Simulation summary

[DFT-PBEsol] Zr2NiCu intermetallic in P21/m: atomic volume = 16.6 Å³/atom
[DFT (LDA)] ZrTeSe in Cm: atomic volume = 23.1 Å³/atom
[DFT-PBEsol] AuInSn2 intermetallic in R3m: atomic volume = 25.7 Å³/atom
[DFT-PBEsol] barium aluminum gallium oxide (BaAl3GaO7) in P63: atomic volume = 11.9 Å³/atom
[DFT (r2SCAN)] Ga3AlP2Sb2 in R3m: atomic volume = 24.6 Å³/atom
[HISS] lanthanum yttrium bismuth antimonide (La4Y4Bi3Sb) in I4mm: atomic volume = 32.2 Å³/atom
[PET-OMat-S (machine-learned potential)] MgCdHg2Te4 in P4mm: atomic volume = 28.9 Å³/atom
[DFT-PBEsol] RbLiH2Br2Cl2 in C2: atomic volume = 24.6 Å³/atom